orthorhombic ScNiSi3 (space group Cmmm, no. 65) by r2SCAN+rVV10, from the optical spectrum -> intraband plasma frequency 4.22 eV
Cs4PtAu3 (space group P-6m2) by r2SCAN+rVV10, from the optical spectrum -> intraband plasma frequency 3.31 eV
orthorhombic Sc2TiPt3 (space group Immm, no. 71) by r2SCAN, from the optical spectrum -> intraband plasma frequency 3.82 eV
tetragonal Pt5CdAs (space group P4/mmm, no. 123) by r2SCAN+rVV10, from the optical spectrum -> intraband plasma frequency 4.48 eV